compound	case	method	remark	energy with respect to 0.75 rock-salt CaO + 0.25 wurtzite ZnO [meV per formula unit]
rs-CaO (16-f.u. supercell, 4 Ca replaced with Zn)	single quasi-random supercell, zero stress	HSE06 on r2SCAN+rVV10 geometries	not checked against measurements	159.1